Cu2CoSnTe4 (C2)
functional: LDA
density of states N(E) averaged over approximately E_F ± 0.4 eV: 0.651 states/eV per atom
maximum local spin moment: 1.544 Bohr magnetons

nonacobalt octasulfide (Fm-3m), ε = -3% along [001], all other strain components zero
functional: LDA
density of states N(E) averaged over approximately E_F ± 0.4 eV: 0.357 states/eV per atom
elastic strain energy: 11.56 meV per atom
uniaxial stress (tension positive): -10.15 GPa

HfW2TiO8 (Cmm2), (001) plane strained biaxially by +1.5%
functional: LDA
density of states N(E) averaged over approximately E_F ± 0.4 eV: 0.423 states/eV per atom

CeYCo6B4 (P6/mmm)
functional: r²SCAN
density of states N(E) averaged over approximately E_F ± 0.4 eV: 0.506 states/eV per atom

K4Ga4SSe7 (P3m1), at 2 gigapascals
functional: rev-vdW-DF2
density of states N(E) averaged over approximately E_F ± 0.4 eV: 0.834 states/eV per atom

Hf3CN2 (C2/m), (001) plane strained biaxially by -1%
functional: PBEsol
density of states N(E) averaged over approximately E_F ± 0.4 eV: 0.246 states/eV per atom
elastic strain energy: 4.912 meV per atom
average in-plane stress (σ_xx + σ_yy)/2 (tensile > 0): -6.864 GPa

Zr3W3Al2C4 (P-3m1)
functional: PBE
density of states N(E) averaged over approximately E_F ± 0.4 eV: 0.386 states/eV per atom

Ag2CuIn (P3m1)
functional: BLYP
density of states N(E) averaged over approximately E_F ± 0.4 eV: 0.288 states/eV per atom

Ru5GeSi2 (P2/m), -3% biaxial strain in the (100) plane, other dimensions held
functional: PBE
remark: doubtful: the average over energy may be far from the value at the Fermi level itself, and can even change the other way
density of states N(E) averaged over approximately E_F ± 0.4 eV: 0.700 states/eV per atom

Mg3Si2GeSb6 (P31m)
functional: LAK
density of states N(E) averaged over approximately E_F ± 0.4 eV: 0.341 states/eV per atom

Mg7MnAs4 (P-42m), at 3 gigapascals
functional: LDA
density of states N(E) averaged over approximately E_F ± 0.4 eV: 0.507 states/eV per atom
spin polarisation in the vicinity of the Fermi level: -26.81 %
maximum local spin moment: 3.546 Bohr magnetons

ZrW2TaSi8 (C222)
functional: WC
density of states N(E) averaged over approximately E_F ± 0.4 eV: 0.311 states/eV per atom

ordered NbS0.5Se1.5 (P-6m2), (0001) plane strained biaxially by +1%
functional: GFN1-xTB (tight binding)
density of states N(E) averaged over approximately E_F ± 0.4 eV: 1.060 states/eV per atom
elastic strain energy: 1.515 meV per atom
average in-plane stress (σ_xx + σ_yy)/2 (tensile > 0): 0.975 GPa

Nb4VS8 (P63/mmc)
functional: PBEsol
density of states N(E) averaged over approximately E_F ± 0.4 eV: 0.309 states/eV per atom
spin polarisation in the vicinity of the Fermi level: 39.24 %
maximum local spin moment: 1.397 Bohr magnetons

Au5Cu3Sn8 (P-3m1)
functional: PBE
density of states N(E) averaged over approximately E_F ± 0.4 eV: 0.348 states/eV per atom

CoNiCuAl3 (Pm)
functional: PBE
density of states N(E) averaged over approximately E_F ± 0.4 eV: 0.386 states/eV per atom
spin polarisation in the vicinity of the Fermi level: -7.37 %
maximum local spin moment: 0.612 Bohr magnetons

Ti2AlN3 (C2/m)
functional: r2SCAN+SOC
density of states N(E) averaged over approximately E_F ± 0.4 eV: 0.250 states/eV per atom

Pt2Ge (Pnma), in the unit cell of Ni2Ge
functional: PBEsol
density of states N(E) averaged over approximately E_F ± 0.4 eV: 0.311 states/eV per atom

Ti3C2Al MAX phase
functional: PBE
density of states N(E) averaged over approximately E_F ± 0.4 eV: 0.322 states/eV per atom

Mg10LiPb (P-62m)
functional: PBEsol
density of states N(E) averaged over approximately E_F ± 0.4 eV: 0.372 states/eV per atom

Re2MoO9 (Cmmm)
functional: PW91
remark: doubtful
density of states N(E) averaged over approximately E_F ± 0.4 eV: 0.297 states/eV per atom

ReWMo2O12 (Imm2)
functional: r²SCAN
density of states N(E) averaged over approximately E_F ± 0.4 eV: 0.133 states/eV per atom

Ti3Ta3C4Si2 (P3m1)
functional: r²SCAN
density of states N(E) averaged over approximately E_F ± 0.4 eV: 0.347 states/eV per atom

VMoSSeTe2 (P3m1), at 1.5 gigapascals
functional: PBE+D3(BJ)
density of states N(E) averaged over approximately E_F ± 0.4 eV: 0.353 states/eV per atom
spin polarisation in the vicinity of the Fermi level: -24.01 %
maximum local spin moment: 0.668 Bohr magnetons